geikielite (MgTiO₃) (space group R3̄), -4.5% uniaxial deformation along [0001], cell otherwise fixed / hybrid DFT (HSE06) / computed band gap E_g: 5.31 eV [measured: unstrained MgTiO3 (geikielite, R-3): band gap 3.7 eV]